First-principles data

compound	space group	system	method	D(E) averaged from about 0.4 eV below to about 0.4 eV above EF [states/eV per atom]
CoNi4Si10	I4/m	at 5 GPa	r2SCAN	0.178
Ga6N5P	P3m1, #156	+3% (0001) biaxial strain	r2SCAN	0.033